Calculated properties

r2SCAN meta-GGA run on Sc2ZrS3 (P63/mmc), Mo substituting for Zr, 1 in 6 finished: average DOS within approximately ±0.4 eV of the Fermi level = 0.473 states/eV per atom